Computed values

Calculations on GaAl2Ge4P3 [R3m] (temperature: 300) with Boltzmann equation in PET-MAD, on a structure that the potential relaxed and DFT didn't yield a mean lattice thermal conductivity at 300 K by the Boltzmann equation in a learned potential of 28.64 W/(m K), a lattice thermal conductivity in its best direction at 300 K by the Boltzmann equation in a learned potential of 34.85 W/(m K), a lattice thermal conductivity in its worst direction at 300 K by the Boltzmann equation in a learned potential of 16.20 W/(m K), a ratio of the best direction's lattice thermal conductivity to the worst's at 300 K by the Boltzmann equation in a learned potential of 2.15, a mean lattice thermal conductivity with one isotope of each element at 300 K by the Boltzmann equation in a learned potential of 30.36 W/(m K) and a mean width of the phonons, as a share of their frequency, at 300 K by the Boltzmann equation in a learned potential of 0.48 %.